First-principles data

* LiYW2O8 (lithium yttrium double tungstate) (P2/c, monoclinic): r²SCAN stiffness coefficient c44 26.5 GPa, stiffness coefficient c55 40.3 GPa, stiffness coefficient c66 56.6 GPa, stiffness coefficient c15 -6.5 GPa, stiffness coefficient c25 32.5 GPa, stiffness coefficient c35 -0.8 GPa
* Li2NbO2N (C2/c, monoclinic): r²SCAN avg. Bader vol. (Li) 3.0 Å3, avg. Bader vol. (Nb) 9.3 Å3, avg. Bader vol. (O) 13.8 Å3, avg. Bader vol. (N) 15.0 Å3